transition-state theory on r²SCAN+rVV10 predicts that the reaction Hf(NMe2)4 → C8H23HfN4* + H* (by C-H scission; Hf(NMe2)4 = tetrakis(dimethylamido)hafnium) at a full inhibitor layer of (dimethylamino)dimethyl(octyl)silane (bound by SiMe2(nOct)(NMe2) → SiC11H26N* + CH3*; 1.3 per nm²) on bare W(110) (1.48 nm² cell, gas at 10 Pa) (remark: not checked against measurements; assumes that the H is carried off; with estimated vibrations) has a log10 of the net rate per site in s⁻¹, ignoring competing reactions (150 °C) of -8.3, a log10 of the net rate per site in s⁻¹, ignoring competing reactions (250 °C) of -8.0 and a log10 of the net rate per site in s⁻¹, ignoring competing reactions (350 °C) of -7.8.
transition-state theory on r²SCAN+rVV10 predicts that the reaction O-H* + HfCp(NMe2)3 → O-Hf(C5H5)(NMe2)2* + HNMe2 (HfCp(NMe2)3 = (cyclopentadienyl)tris(dimethylamido)hafnium) at a full inhibitor layer of 1,2,4-triazole (bound by triazole + OH* → C2H2N3* + H2O; 4.2 per nm²), less one molecule per cell, on a-HfO2 with a surface OH coverage of 6.7 per nm² (supercell area 1.19 nm², p_gas = 10 Pa) (remark: not checked against measurements; a surface atom is drawn up, over an unknown barrier; from a constrained structure, not a true saddle; one patch of a glass that a learned potential made; the top may be a constrained point on the way into the layer; with estimated vibrations) has a log10 of the net rate per site in s⁻¹, ignoring competing reactions (150 °C) of -10.5, a log10 of the net rate per site in s⁻¹, ignoring competing reactions (250 °C) of -9.7 and a log10 of the net rate per site in s⁻¹, ignoring competing reactions (350 °C) of -9.1.